Calculated properties

PBEsol on r2SCAN geometries gives interstitial Bi in amorphous Pd80Si20 (seeded in the largest open-volume sites and relaxed, site-averaged) (remark: not checked against measurements; a learned potential made the glass) a solution energy relative to bulk Bi of 0.10 eV and a solution energy at the easiest hop's saddle against bulk Bi of 1.00 eV. ωB97M-V//r2SCAN+rVV10 with a CCSD(T) cluster correction predicts that the ligand transfer F* + HCOOH → HCOO* + HF, which hands HCOO to a top Si atom (originally bonded to 3 O and 1 F) on α-cristobalite SiO2(101) with 4.9 F per nm² (1.63 nm² cell) (remark: not checked against measurements) has an energy of adsorption before the reaction step (negative if bound) of -0.42 eV, an overall reaction energy, separated reactants to separated products of 0.50 eV, a reaction energy before product desorption, relative to the separated reactants of 0.09 eV and an E_des(product) of 0.41 eV. ωB97X-D3(BJ) gives the abstraction reaction SiH3N(CH3)2 + O → SiH3N(CH2)(CH3) + OH in the gas phase an entropy of activation at 298 K and 1 bar relative to the separated reactants on the triplet path of -110.9 J/(mol K) and a ZPE(TS) − ZPE(separated reactants) for the triplet channel of -5.8 kJ/mol. HSE06 on r2SCAN geometries predicts that an O atom (bonded to 3 In; 3.41 Å from the defect) at an O vacancy (charge 0; the missing O was bonded to 2 In and 2 Zn; nearest metals Zn at 1.8 Å, In at 1.9 Å, Zn at 2.1 Å, In at 2.4 Å and Ga at 3.4 Å) in a-In–Ga–Zn–O with cation ratio In:Ga:Zn = 4:2:3 (remark: such values missed their lab check; a learned potential made the glass) has a ¹⁷O C_Q of 5.58 MHz. r2SCAN+rVV10 gives Ba- and Nb-codoped o-ZrO2 (Pca2₁), Ba at 6.25% and Nb at 12.5% of the cation sublattice (zero pressure, single Zr26Nb4Ba2O64 SQS realization, uniform (no nucleation or domain walls) switching through the tetragonal phase) (remark: this method missed its lab check; real films switch at far lower fields) a forward intrinsic coercive field (maximum-slope estimate from the switching path) of 10.1 MV/cm and an intrinsic switching field from the maximum slope of the energy path, backward of 9.9 MV/cm. DFT (PBEsol) gives the band of the O-H stretch of hydrogen-bonded OH bonded to two Al (the higher in wavenumber of 2 such; one mode per cell) at the reacting site after the step O-H* + O-HfCl3* → (O)2HfCl2* + HCl (earlier: HfCl4 binds at O-H and loses Cl as HCl) on hydroxylated alpha-Al2O3 (0001) carrying 15.3 × 10¹⁴ bridging OH/cm² (A_cell = 1.4 nm²) (remark: the product may have lower forms) a mean length of the bonds involved in the stretch of 0.983 Å. r2SCAN+rVV10 predicts that a regular Si-O bond near the interface of amorphous SiO2 on β-Ga2O3(-201) (1.7 Å into the amorphous SiO2 from interface 1, total charge 0, reaction: Si-O + H2 → Si-H + H-O) (remark: one path at one site in one model; the bonds that change differ from those named; an end point may not be fully relaxed; more than one step, with one saddle converged; not checked against measurements) has a transition-state energy, ETS, with the bare neutral site and H2 in the gas phase as the energy zero of 1.73 eV. DFT (r2SCAN) gives antipolar orthorhombic (Pbca) ZrO2 with Gd on 12.5% of the cation sites and compensating vacancies on 3.12% of the O sites (clamped to the polar phase's (001) plane at 0% biaxial strain, in its own lowest orientation, one quasi-random Zr28Gd4O62 cell) (remark: not checked against measurements) a short lattice constant of the pseudocubic cell of 5.122 Å, a middle pseudocubic lattice parameter of 5.156 Å and a longest pseudocubic lattice parameter of 5.309 Å.